Calculated properties

Compound & Symmetry & Case & Method & Remark & Result \\
\hline
hexagonal K2HfH6 & No. 189 & +1.5% biaxial strain in the (0001) plane & HSE06 & - & theoretical smallest direct gap 5.237 eV \\
tetragonal TaRhNiCu & No. 119 & - & r2SCAN-L & - & atomic volume 14 A^3/atom \\
rhombohedral LaYSeTe & No. 160 & - & HSE06 & - & DOS within ~0.2 eV of EF 0.328 states/eV per atom; ⟨vF⟩ 4.946 10⁵ m/s \\
trigonal AlWCN & No. 156 & - & RPA@r2SCAN & - & formation energy -0.2 eV/atom \\
cubic Cs2KLuCl6 & No. 225 & - & RS-DDH & - & theoretical energy gap 8.4 eV \\
tetragonal Ti4TaMo3Al2 & No. 99 & - & PBEsol & - & lowest ω_opt(Γ) (< 0 if imaginary) 45.74 cm-1; ρab (phonon-limited, 300 K) 27.87 μΩ-cm; ρph(300 K) along c 148.2 μΩ-cm; λep 0.590; electronic mean free path ℓ at room temperature 3.507 nm \\
monoclinic InTaO4 & No. 12 & - & PBEsol & - & theoretical energy gap 3.4 eV \\
monoclinic Ag2SiS3 & No. 9 & -1% uniaxial strain along [010] & r2SCAN & - & first-shell Ag bond distance (max.) 2.634 angstrom; mean transverse strain ε_trans 0.425 % \\
monoclinic MgWSe4 & No. 13 & - & LDA & - & formation energy -0.4 eV/atom \\
monoclinic SrP3 & No. 12 & - & r2SCAN & without LO-TO splitting & maximum zone-center phonon frequency (no LO-TO splitting) 455 cm-1 \\
trigonal Sr3As2 & No. 164 & on the lattice of Sr3P2 & LDA & - & theoretical smallest direct gap 1.011 eV \\
LaYGa2Ge2 & P-3m1 & - & PBEsol & doubtful: the cell's symmetry or starting geometry may have kept it from a lower structure & atomic volume 21 A^3/atom \\
Ti4MoWAl6 & C2/m & -0.8% uniaxial strain along [010] & r2SCAN+SOC & - & DOS within ~0.4 eV of EF 0.596 states/eV per atom; energy relative to the unstrained structure 0.463 meV per atom; applied uniaxial stress (σ > 0 for tension) -1.098 GPa \\
AlSe & Fm-3m & - & AM05 & - & atomic volume 20 A^3/atom \\
hexagonal Ta4Al3 & No. 191 & - & r2SCAN & - & atomic volume 17 A^3/atom \\
orthorhombic FeGa & No. 63 & - & HSE06 & not the ground state & formation energy 0.0 eV/atom \\
rhombohedral GaAl3P2Bi2 & No. 160 & - & PBEsol & - & lowest ω_opt(Γ) (< 0 if imaginary) 25.78 cm-1 \\
tetragonal Ti4WRu3 & No. 123 & - & PBEsol & - & lowest ω_opt(Γ) (< 0 if imaginary) 77.61 cm-1; ρab (phonon-limited, 300 K) 9.681 μΩ-cm; ρph(300 K) along c 14.82 μΩ-cm; λep 0.321; electronic mean free path ℓ at room temperature 11.70 nm \\
ZrTaTi2Ge2 & P4mm & - & optB86b-vdW & doubtful: it includes the strain energy of another functional's geometry & formation energy -0.6 eV/atom \\
hexagonal Ta4Nb3 & No. 191 & -3.6% biaxial strain in the (0001) plane, other dimensions held & LDA & - & DOS within ~0.2 eV of EF 0.820 states/eV per atom \\
rhombohedral CuNiSn4 & No. 166 & - & r2SCAN & - & formation energy 0.0 eV/atom \\
rhombohedral Na3ZnF6 & No. 146 & on the lattice of Na3HgF6 & HSE06 & doubtful: the average over energy may be far from the value at the Fermi level itself, and can even change the other way & DOS within ~0.2 eV of EF 0.968 states/eV per atom \\
rhombohedral NaTaN2 & No. 166 & - & rSCAN & - & me* 0.61 m₀ \\
Ba2ZnSi & Amm2 & - & PBEsol & - & DOS within ~0.2 eV of EF 0.809 states/eV per atom; ⟨vF⟩ 1.977 10⁵ m/s; VRH shear modulus G 11.01 GPa; Young's modulus E in the Hill approximation 28.69 GPa; ħω_p (directional average) 1.580 eV; ρ × λ (directional average) 50.89 10⁻¹⁶ Ω m² \\
B2 MnPd & No. 221 & -2% biaxial strain in the (110) plane & r2SCAN+rVV10 & not the ground state & magnetic moment 2.3 Bohr magnetons per atom \\
trigonal RbHgAlF6 & No. 149 & - & HSE06 & - & formation energy -2.8 eV/atom \\
tetragonal ZrTiLiIn & No. 99 & - & MACE-MPA-0 (machine-learned potential) & - & elastic stiffness c44 55.37 GPa; polycrystalline Poisson's ratio ν (Hill average) 0.340; polycrystalline longitudinal sound velocity 4.162 km s⁻¹; isotropic aggregate VS 2.051 km s⁻¹; elastic-constant Debye temperature TD 258.1 K \\
rhombohedral ScInAl2N4 & No. 160 & - & PET-OMat-S (machine-learned potential) & without LO-TO splitting & maximum zone-center phonon frequency (no LO-TO splitting) 694 cm-1 \\
trigonal Ti5NbC3 & No. 157 & - & PET-OMAD-S (machine-learned potential) & - & lowest ω_opt(Γ) (< 0 if imaginary) 215.4 cm-1 \\
CsCl-type CoSi & Pm-3m & +2.25% shear strain between [001] and [110] & HSE06 & - & lowest ω_opt(Γ) (< 0 if imaginary) 251.9 cm-1 \\
trigonal Be3Zn3S4Te2 & No. 156 & - & HSE06 & - & theoretical energy gap 2.3 eV \\
monoclinic Cd4SnGeO8 & No. 12 & +1.5% biaxial strain in the (010) plane, other dimensions held & HSE06 & without LO-TO splitting & maximum zone-center phonon frequency (no LO-TO splitting) 625 cm-1 \\